{"compound": "Al4PAs3", "space_group": "Amm2", "method": "GGA-PBE", "directionally averaged hole effective mass (harmonic mean) [m₀]": 0.253, "shear modulus (VRH average) [GPa]": 41.59, "E_VRH [GPa]": 104.4, "VRH Poisson's ratio": 0.255, "H_V (empirical estimate) [GPa]": 6.280}